Q: What does Boltzmann equation in the hybrid HSE06 give for tetragonal Be<sub>2</sub>BPN<sub>4</sub> (I-4, tetragonal)?
A: The off-diagonal fraction κ<sub>OD</sub>/κ<sub>L</sub> at 300 K from phonon Boltzmann transport at the HSE06 level is 0.03 %, the κ<sub>L</sub> anisotropy (max/min) at 300 K from the HSE06 phonon BTE is 1.13, the min. principal κ<sub>L</sub> (300 K, BTE, HSE06) is 269.62 W/(m·K), the HSE06-BTE average phonon linewidth normalized by frequency at 300 K is 0.10 % and the average lattice thermal conductivity at 300 K (HSE06) is 281.1 W/(m·K).